Simulation summary

Crystal & Space group & Case & Theory & Result \\
\hline
Mn2 Ni2 Pd1 Pt1 & #123 & - & HSE06 & electronic density of states near the Fermi level (within about 0.2 eV) 0.352 states/eV per atom; spin polarization near the Fermi level -42.34 %; c$_{44}$ 94.08 GPa; maximum spin magnetic moment on a single atom 4.243 μB \\
Ge2Si5C & P3m1 & at 6 GPa & r²SCAN & electronic density of states near the Fermi level (within about 0.2 eV) 0.098 states/eV per atom \\
In1 La1 Ni2 & #194 & - & PBEsol & electronic density of states near the Fermi level (within about 0.2 eV) 0.688 states/eV per atom; energy relative to the Pmma phase 67.10 meV per atom \\
Ir1 Ti8 & #139 & - & PBEsol & electronic density of states near the Fermi level (within about 0.2 eV) 1.703 states/eV per atom \\